Calculated properties

crystal	symmetry	case	method	remark	me* [m₀]
AuAsS₄	C2/c, No. 15	-	DFT (PBEsol)	-	0.77
PbNiC₂O₆	R-3m, No. 166	under 7.5 GPa pressure	DFT (PBEsol)	doubtful: two programs disagree under PBEsol	1.47
KPH	P1, No. 1	+3% axial strain along [100] at fixed cross-section	vdW-DF2	-	0.47
Zr2Sn3S4Se6	P3m1	-	SG4	doubtful: the gap is so narrow that the bands may be inverted	0.48
Cs₃NbO₈	I-42m, No. 121	-	DFT (PBEsol)	-	1.73
CH₃Cl₃Sn	Pnma, No. 62	under +2.4% shear between [001] and [010]	PBEsol+D3(BJ)	-	0.79
BaGeBr₆	Fm-3m, No. 225	-	DFT (PBEsol)	-	0.41
KAcCl4	Imma	-	r2SCAN meta-GGA	-	0.94
Mg₆MnO₈	Fm-3m, No. 225	-	BEEF-vdW	-	1.64
sulphur trioxide	Ama2, No. 40	-	DFT-LDA	doubtful	0.88
ScGa₂AlN₄	Pm, No. 6	-	r2SCAN meta-GGA	-	0.29
ilmenite-type ZnGeO3	R-3	+2.25% shear strain between [0001] and [1-100]	DFT (PBEsol)	-	0.23
KMg₄PAs₂	P4/mmm, No. 123	under 4 GPa pressure	DFT-LDA	-	0.35
C₁₀H₆Tl₂F₄N₄	C2/m, No. 12	under 2 GPa pressure	HSE06+D3(BJ)	-	1.58
CaOF	C2/m, No. 12	+3.6% biaxial (001) strain at constant perpendicular cell length	mBEEF	-	1.26
MgCuAlTe₃	Cm, No. 8	-	DFT (PBEsol)	-	0.14
zinc cyanamide	P6₃/mmc, No. 194	-	DFT-LDA	-	0.45
Rb₃AlF₆	I4/mmm, No. 139	constrained to the Cs₃AlF₆ lattice	TASK	-	0.58
MgScAlTe4	I-4	+1% uniaxial strain along [110]	HSE06 hybrid DFT	-	0.50
PdGeS	Pca2₁, No. 29	-	r2SCAN meta-GGA	doubtful: the gap is so narrow that the bands may be inverted	0.15
BaPbTe2	P4/mmm	-	vdW-DF-C09	-	0.14
In₂SnS₅	P1, No. 1	-	r2SCAN meta-GGA	-	0.30
sodium antimonate	Cmcm, No. 63	-	DFT (PBEsol)	-	0.48
BaAlGeH	P3m1, No. 156	ε_[0001] = +1%, uniaxial	DFT-LDA	-	0.25
KIrTe₂	R-3m, No. 166	-	DFT (PBEsol)	-	0.23
carbon dioxide	Pbcn, No. 60	under 3 GPa pressure	rVV10	-	0.75
Li₂MgSnS₄	I-4, No. 82	-	mBEEF	-	0.56
BaSrZn2Cl8	I-4	-	DFT-LDA	-	0.39
C₃H₅AuClN	P2₁/m, No. 11	-	HSE06+D3(BJ)	doubtful	2.34
Cs2PdF3Br	Amm2	-	HSE06 hybrid DFT	doubtful	2.01
ordered inverse spinel zinc orthotitanate	-	-	r2SCAN meta-GGA	-	1.72
CsHgN3O6	R3	-3% biaxial strain in the (0001) plane	PBEsol+D3(BJ)	-	0.37